Calculated properties

Task: estimate the DFT-HSE06 result for Hf substituting for Ti in Ti2In5 [No. 127] (on 1 of 8 sublattice sites).
Answer: mean density of states in a window of roughly ±0.4 eV centred on EF 0.486 states/eV per atom